r2SCAN gives Ga2Co2Ge (P-3m1) (+2% biaxial strain in the (0001) plane) a density of states N(E) averaged over approximately EF ± 0.2 eV of 0.684 states/eV per atom and a direction-averaged in-plane stress σip (positive for tension) of 6.242 GPa. WC gives NbMoRuNi (F-43m) a density of states N(E) averaged over approximately EF ± 0.2 eV of 1.369 states/eV per atom and an avg. Fermi velocity vF of 2.206 10⁵ m/s.